{"compound": "isolated slab with 6 metal-atom layers built from bulk antipolar Pbca Hf0.5Zr0.5O2 in the (001) orientation", "system": "Miller indices for a 10.0 × 5.2 × 5.1 Å cell, alternating Hf and Zr planes, unpassivated, 1 Sr_Hf + 1 V_O per 53 Å² cell, dopants in the subsurface cation layer", "method": "r2SCAN+rVV10", "remark": "not checked against measurements; includes a lasting rearrangement of the host", "ECN_av(Sr)": 7.2, "average Sr bond length [Å]": 2.504, "mean Sr Bader charge [e]": 1.60, "minimum Sr–oxygen vacancy separation [Å]": 1.63, "avg. bond-vector change (far from dopants) [Å]": 0.03}